Simulation summary

| crystal | space group | system | theory | remark | Ga–N nearest-neighbour bond length for charge -3 [angstrom] | gallium displacement from the lattice site in the -3 charge state [angstrom] |
|---|---|---|---|---|---|---|
| alpha-trisilicon tetranitride | P31c | Ga incorporated on the Si sublattice, 6c Wyckoff site, 4 N neighbors, mean distance 1.73 Å | DD-RSH-CAM | this charge state isn't settled | 1.86 | 0.05 |